We ran PBEsol ΔSCF on r2SCAN+rVV10 geometries on a Mo atom (bonded to 6 C) of intact adsorbed Mo(CO)6 on bare monoclinic HfO2(001) (coverage 0.95 per nm²) (remark: not checked against measurements; the surface is metastable, as it has a lower form; a bond of the surface opens; less sure for a transition metal in a compound) and found that its Mo 3d5/2 binding energy shift referenced to Mo bonded to 6 C in gaseous molybdenum hexacarbonyl is -1.49 eV.